Calculated properties

CaTi<sub>2</sub>O<sub>4</sub> (Cmcm, no. 63), Mo-for-Ti substitution, site fraction 1/12 | DFT-r2SCAN | DOS within ~0.4 eV of E<sub>F</sub>: 0.281 states/eV per atom | net spin magnetic moment per cell: 0.002 Bohr magnetons | largest local spin magnetic moment μ<sub>spin</sub>: 1.053 Bohr magnetons
Zr<sub>3</sub>O<sub>2</sub> (R-3c, no. 167) | SevenNet-l3i5 (machine-learned potential) | VRH shear modulus G: 64.17 GPa | VRH-averaged elastic modulus E: 176.0 GPa | C<sub>11</sub>: 302.0 GPa | C<sub>12</sub>: 175.6 GPa | C<sub>13</sub>: 188.7 GPa | C<sub>33</sub>: 350.7 GPa